First-principles data

Formula & Space group & Functional & Result & experimental value \\
\hline
Cs$_4$Ni$_3$AlO$_8$ & P$\bar{4}$ & r²SCAN & mass per unit volume 5.14 g/cm^3; ΔE vs. competing phases 104 meV/atom; atomization energy per atom 4.27 eV atom⁻¹ & - \\
MnFePt2 & Pmmm & GGA-PBE & mass per unit volume 14.58 g/cm^3; ΔE vs. competing phases 15 meV/atom; atomization energy per atom 5.31 eV atom⁻¹; N(E$_F$) 0.54 per eV per atom & - \\
La$_2$SCl$_2$ & R$\bar{3}$m & r²SCAN+rVV10 & mass per unit volume 4.55 g/cm^3; ΔE vs. competing phases 8 meV/atom; atomization energy per atom 5.35 eV atom⁻¹; N(E$_F$) 0.37 per eV per atom & - \\
KNb(BO3)2 & R-3 & r²SCAN & mass per unit volume 3.31 g/cm^3; ΔE vs. competing phases 17 meV/atom; atomization energy per atom 6.35 eV atom⁻¹ & - \\
FeF$_3$ & Cmmm & r²SCAN & mass per unit volume 3.04 g/cm^3; ΔE vs. competing phases 46 meV/atom; atomization energy per atom 4.40 eV atom⁻¹ & FeF3 (D0_12, R-3c): density 3.52 g/cm³; FeF3 (R-3c): cohesive energy 4.25 eV per atom (heats of formation) \\
MgSiO$_2$(OH)$_2$ & Pm & r²SCAN+rVV10 & mass per unit volume 3.43 g/cm^3; atomization energy per atom 5.09 eV atom⁻¹ & MgSiO2(OH)2 (phase H, Pnnm): density 3.47 g/cm³ \\
RbVF$_4$ & P4/mmm & r²SCAN+U & mass per unit volume 3.61 g/cm^3; ΔE vs. competing phases 23 meV/atom & - \\
TcN & Imm2 & r²SCAN & mass per unit volume 8.07 g/cm^3; ΔE vs. competing phases 97 meV/atom; atomization energy per atom 5.59 eV atom⁻¹; N(E$_F$) 0.49 per eV per atom & - \\